DFT results

compound & functional & remark & result \\
\hline
a-Zr$_{0.9}$Mg$_{0.1}$O$_{1.9}$/4H-SiC gate stack & r2SCAN with hybrid band edges & a learned potential made the glass & valence band discontinuity (barrier for holes) 2.031 eV \\
crystalline Hf$_3$Nb/a-HfO$_2$ & r2SCAN with HSE06 band edges & a learned potential made the glass; doubtful & Φ$_{Bp}$ 4.233 eV \\
a-B$_{0.9}$Si$_{0.1}$O$_{1.55}$/4H-SiC gate stack & r2SCAN with hybrid band edges & a learned potential made the glass & valence band discontinuity (barrier for holes) 3.758 eV \\
largely disordered CdHf/a-ZrO$_2$, with 2 interfacial O atoms per nm² & r2SCAN with HSE06 band edges & a learned potential made the glass; doubtful & Φ$_{Bp}$ 4.346 eV \\
crystalline MoNbC$_2$/a-HfO$_2$, with 2 interfacial O atoms per nm² & r2SCAN with HSE06 band edges & a learned potential made the glass; doubtful & Φ$_{Bp}$ 2.757 eV \\
NiTi/a-SiO$_2$ & r2SCAN with HSE06 band edges & a learned potential made the glass; doubtful & Φ$_{Bp}$ 5.369 eV \\
largely disordered Ti3Ba on amorphous ZrO2 & r2SCAN with HSE06 band edges & a learned potential made the glass; doubtful & Φ$_{Bp}$ 4.269 eV \\
crystalline PtTa/a-ZrO$_2$, with 4.5 interfacial O atoms per nm² & r2SCAN with HSE06 band edges & a learned potential made the glass; doubtful & Φ$_{Bp}$ 3.52 eV \\